Calculated properties

tetragonal Ag1 Al3 Ba2 Cd4 (P-4m2, tetragonal) | DFT (LDA) | formation energy -0.2 eV per atom